DFT results

Compound & Space group & System & Theory & Calculated bandgap [eV] \\
\hline
AlGaN$_{2}$ & No. 31 & -3% biaxial strain in the (100) plane & PW91 & 3.29 \\